Computed values

Crystal, Case, Method, Remark, Standard Gibbs energy change at 25 °C [kJ mol⁻¹]
"aqueous conversion of [Ga(C2H8N2)(OH)(H2O)3]²⁺ (octahedral, singlet, ligand bound by 2 amine N) to [Ga(C2H9N2)(OH)2(H2O)2]²⁺ (trigonal bipyramidal, singlet, ligand bound by 1 amine N, protonated at amine N)", "balanced by liquid water; ligand, in any protonation state: ethylenediamine", LC-ωPBE-D3(BJ)/SMD//B3LYP-D4 with no outer waters, not checked against measurements, 10.6